DFT results

With HSE06, we obtain for O_i point defect near the interface of a-Al2O3 on a-SiO2 (2.0 Å inside a-Al2O3 from interface 1, Al coordination number 3 (q = +2) and 4 (q = -2)) (remark: one site in one model; this method missed its lab check) an isotropic 17O hyperfine parameter at the most spin-polarized atom in charge state -1 of -39.3 MHz.

Calculations on an O vacancy with 2 La occupying the place of 2 neighboring Hf in the interfacial region of amorphous HfO2 on amorphous InGaZnO4 (5.7 Å into the a-HfO2 from interface 1) with HSE06 (remark: one site in one model; this method missed its lab check) yield an isotropic 17O hyperfine parameter at the most spin-polarized atom in charge state +1 of -44.8 MHz.

Calculations on O_i point defect near the interface of a-Al2O3 on a-InGa3Zn2O8 (amorphous InGa3Zn2O8 layer, 6.9 Å away from interface 2, bonded to 2 oxygen when the charge is +2, and to 1 gallium and 2 indium when it is -2) with HSE06 (remark: one site in one model; the defect moves or rebonds away from this site; its depth differs with its charge; this method missed its lab check) yield an isotropic 17O hyperfine parameter at the most spin-polarized atom in charge state -1 of -56.4 MHz.

Calculations on Al on Zr's site near the interface of amorphous ZrO2 on amorphous Al2O3 (4.7 Å into the amorphous ZrO2 from interface 1, at a site bonded to 6 O) with HSE06 (remark: one site in one model; this method missed its lab check) yield an isotropic 17O hyperfine parameter at the most spin-polarized atom in charge state 0 of -52.0 MHz.

Calculations on an O atom in an interstitial position near the boundary between monoclinic HfO2(001) and amorphous SiO2 (on the amorphous SiO2 side of interface 2 at 5.2 Å, 1 O + 2 Si neighbours in the +1 state and 2 Si in the -2 state) with HSE06 (remark: one site in one model; this method missed its lab check) yield an isotropic 17O hyperfine parameter at the most spin-polarized atom in charge state +1 of -46.6 MHz.

Calculations on the O interstitial near the SiO2/4H-SiC(11-20) interface (on the amorphous SiO2 side of interface 1 at 3.5 Å, 1 O + 1 Si neighbours in the +1 state and 2 Si in the -2 state) with HSE06 (remark: one site in one model; the defect moves or rebonds away from this site; this method missed its lab check) yield an isotropic 17O hyperfine parameter at the most spin-polarized atom in charge state -1 of -43.9 MHz.